Simulation summary

1. YAuSi [Pnma]: DFT-PBEsol density of states within about 0.4 eV of the Fermi level 0.416 states/eV per atom